DFT results

| Formula | Symmetry | Method | Result |
|---|---|---|---|
| AmLa3Li2Sb2O12 | P1 | r²SCAN | oxygen 2p occupation number per atom 4.9; barycentre of the filled part of the O 2p band referenced to the valence band edge Ev -3.32 eV |
| NpLiRbCl5 | C2/c | r²SCAN+rVV10 | cell volume per atom 30.5 Å³/atom |